Calculated properties

With r²SCAN+rVV10, we obtain for monoclinic mercury cadmium telluride Hg2CdTe3 [Cc] an E_f of -0.3 eV atom⁻¹.

With r²SCAN, we obtain for triclinic Er2Se3O9 [P-1] an E_f of -2.1 eV atom⁻¹.